Compound  Space group  Functional  d_min(Co-Zn) [Å]  Closest Zn–Zn separation [Å]
Co2Zn11  I-43m  rev-vdW-DF2  2.514  2.582